LAK on r2SCAN geometries run on amorphous InGaZnO4, O atom (bonded to 1 In, 1 Ga and 1 Zn; 2.46 Å from the defect) at an O vacancy holding one H (charge -1; as H on metal; the missing O was bonded to 2 In, 1 Ga and 1 Zn; nearest metals Zn at 1.6 Å, Ga at 2.2 Å, In at 2.4 Å, Ga at 3.1 Å and In at 3.3 Å) (remark: such values missed their lab check; a learned potential made the glass; metals trap two of the electrons, and in HSE06 such forms are almost never as stable as charge +1) finished: ¹⁷O C_Q = -3.51 MHz